{"compound": "low-density amorphous InGaZnO4 (4.75 g/cm³)", "system": "Ga atom (bonded to 4 O; 3.54 Å from the defect) at an O vacancy holding two H (charge 0; as two H on metals; the missing O was bonded to 2 In, 1 Ga and 1 Zn; nearest metals In at 2.0 Å, Ga at 2.3 Å, In at 2.5 Å, Zn at 2.5 Å and Zn at 3.4 Å)", "method": "DFT-r2SCAN", "remark": "such values missed their lab check; a learned potential made the glass; the sign means little, as η is near 1", "quadrupole coupling C_Q of ⁷¹Ga [MHz]": -18.2, "field-gradient asymmetry η": 0.91}